First-principles data

crystal  space group  theory  result
Cu2CdSiTeS3  Cm  derived from AMSET without the carriers' screening of phonons (r2SCAN's bands fitted to HSE06's, with spin-orbit coupling), and from the phonons' Boltzmann equation (r2SCAN)  p-type zT_max at 600 K with κ_lat extrapolated from 300 K 0.48
ErMgPd  P-62m  Meep, on r2SCAN  wire-grid PER at 193 nm 11.4 dB; transmittance of the wire-grid polariser at a wavelength of 193 nm 24 %
NaInS2  R-3m  Boltzmann equation in r2SCAN  wave-like tunneling fraction of the lattice thermal conductivity at room temperature from the Boltzmann transport equation with r2SCAN 5.91 %; lattice thermal conductivity anisotropy ratio κ_max/κ_min at room temperature (BTE, r2SCAN) 1.78; 300 K lattice thermal conductivity (LTC) in the lowest-κ direction from r2SCAN Boltzmann transport calculations 1.89 W m⁻¹ K⁻¹; mean relative phonon linewidth at room temperature (r2SCAN) 3.7 %; directionally averaged lattice thermal conductivity κL at room temperature from the r2SCAN phonon BTE 2.87 W m⁻¹ K⁻¹
Mn₆FeRh  P4/mmm, No. 123  DFT-r2SCAN  density 7.43 g/cm³; energy above the lowest-energy combination of other phases 24 meV atom⁻¹; cohesion energy 3.83 eV/atom; total density of states (TDOS) at EF 0.32 per eV per atom
Hf₄C₃N  R3̄m, No. 166  DFT-r2SCAN  phonon-limited resistivity at room temperature along the most conductive direction (r2SCAN) 11.28 μΩ·cm
Sc₄AsSe₃  Pm3̄m, No. 221  isotropic Eliashberg theory in r2SCAN  isotropic Eliashberg Tc 1.5 K
Li₃NbS₄  P4̄3m, No. 215  DFT-r2SCAN  BTE-calculated LTC along the a axis at room temperature using r2SCAN 2.34 W m⁻¹ K⁻¹; b-axis lattice thermal conductivity at room temperature from the Boltzmann transport equation with r2SCAN 2.34 W m⁻¹ K⁻¹; c-axis phonon thermal conductivity κph at room temperature (Boltzmann transport equation, r²SCAN meta-GGA) 2.34 W m⁻¹ K⁻¹; phonon mean free path at 50% cumulative lattice thermal conductivity at room temperature (BTE, r2SCAN) 30.4 nm; lattice contribution to the thermal conductivity at room temperature (directional average, single isotope per element, r2SCAN + BTE) 2.35 W m⁻¹ K⁻¹; Γ_4ph/Γ_total of heat-carrying phonons at room temperature (r2SCAN, BTE) 34.1 %
InB3O6  Ibam  DFT-r2SCAN  G-modulus 61 GPa; modulus of elasticity in tension 161 GPa